Computed values

1T-NbSe2 (P-3m1) (at 8 GPa) was studied in rVV10, where its change in volume equals -11.74 %.